Computed values

Task: estimate the harmonic transition-state theory on optB88-vdW//rev-vdW-DF2 result for the reaction SiH2N(C(CH3)(NCH(CH3)2))(CH(CH3)2)* → iPr-amd* + SiH2* on Si-terminated NiSi2(111) (iPr-amd: N,N'-diisopropylacetamidinate) (remark: the same calculation in rev-vdW-DF2 missed its lab check on barriers).
Answer: 200 °C forward rate constant, log10(k/s⁻¹) 6.2, 300 °C forward rate constant, log10(k/s⁻¹) 7.6, 400 °C forward rate constant, log10(k/s⁻¹) 8.5 and log10 of the reverse rate constant in s⁻¹ at 300 °C, per site at unit coverages 7.5